Within ωB97M-V//ωB97X-D3(BJ), the gas-phase dissociative ionization e⁻ + Zr(vinyl)(NMe2)3 → Zr(vinyl)(NMe2)2⁺ + NMe2 + 2 e⁻ (remark: not checked against measurements) is found to have a thermochemical reaction threshold ΔE(0 K) of 9.12 eV.
Within r2SCAN+rVV10//rev-vdW-DF2, Ni(PF₃)₄* on Ni/Si-terminated NiSi(111) precovered with 3.9 I*/nm² (simulation cell of 1.54 nm² in the surface plane) (remark: the same calculation in rev-vdW-DF2 missed its lab check on clean surfaces) is found to have an E_ad (negative = bound) of -0.66 eV and an adsorption energy difference from the bare surface (positive if weaker) of -0.03 eV.
An In atom (neighbours O at 2.05, 2.11, 2.17, 2.17 and 2.24 Å; nearest metal Ga at 3.13 Å) in amorphous indium gallium oxide with an atomic In:Ga ratio of 1:2 (sample 6, generated by quenching, no defect introduced) was studied in LAK ΔSCF on r2SCAN geometries (remark: not checked against measurements; a learned potential made the glass), where its ΔBE(In 3d) relative to the In mean in the defect-free film equals 0.21 eV.
the reaction of the SiO₂ model cluster Si(OH)F₂-OSi(OH)₃ with OH⁻ and N(CH₃)₄⁺ in water that breaks the Si–O bond (3 extra explicit H2O, [preassociated etchant] = 1 M, associative mechanism) was studied in ωB97M-V/SMD//B3LYP-D4 (remark: this method missed its lab check; in ωB97M-V/SMD it lies below a neighboring minimum, so is no barrier from that side), where its relative Gibbs energy of TS1 (Si-O formation, 25 °C, separated reactants taken as zero) equals -20.1 kJ/mol.